Simulation summary

1. BaMgAu [P-6m2], neutral C interstitial, 24-atom cell, from the pure elements: MS0 (remark: doubtful: it includes the strain energy of another functional's geometry) defect formation enthalpy ΔHf 1.99 eV
2. Y12Ni6Sn [Im-3], neutral V_Y defect, relative to the pure elements, supercell of 38 atoms: AM05 (remark: doubtful: it includes the strain energy of another functional's geometry) defect formation enthalpy ΔHf 2.82 eV
3. Ge2Bi2Te5 [P1], neutral Bi_Te defect (site 5 of 10), relative to the pure elements, supercell of 36 atoms: optB88-vdW (remark: doubtful: it includes the strain energy of another functional's geometry) defect formation enthalpy ΔHf 1.01 eV
4. MgLa2Al [P4/mmm], neutral Mg-on-Al antisite, 32-atom cell, from the pure elements: r²SCAN defect formation enthalpy ΔHf 0.47 eV
5. Fe3CoPtNi3 [Fmmm], neutral Pt vacancy, 32-atom cell, from the pure elements: HSE (remark: doubtful: it includes the strain energy of another functional's geometry) defect formation enthalpy ΔHf 2.63 eV
6. ZrTiTe4 [P2/m], neutral Te vacancy (next to 2 Ti and 1 Zr), 24-atom cell, from the pure elements: r2SCAN+D3(BJ)-ATM defect formation enthalpy ΔHf 2.10 eV
7. AgCu4In [F-43m], neutral Cu-on-Ag antisite, 24-atom cell, from the pure elements: r²SCAN defect formation enthalpy ΔHf 0.31 eV
8. RhPtGe [F-43m], neutral Rh_Ge defect, relative to the pure elements, supercell of 24 atoms: PET-OMat-S (machine-learned potential) defect formation enthalpy ΔHf 3.31 eV